amorphous SiO2 with 4.1 Si-CH3 per nm², surface O atom (bonded to 2 Si, and to Al of the adsorbate; 1.5 Å below the adsorbate-free surface's top heavy atom) beside intact adsorbed AlEt3, coverage 0.69 per nm² by HSE06 ΔSCF on r2SCAN+rVV10 geometries (remark: its lab check passed, but had no case like this; one small patch, and a learned potential made the glass; at best metastable, as a reacted form is lower) → EB(O 1s) (adsorbate-free surface E_vac = 0, calibrated to one experimental line) 537.79 eV, O 1s CLS relative to the substrate component 0.52 eV